Simulation summary

| compound | space group | theory | min. optical phonon freq. at Γ (imag. as negative) [cm-1] |
|---|---|---|---|
| MoIr | #65 | MACE-MPA-0 (machine-learned potential) | -74.08 |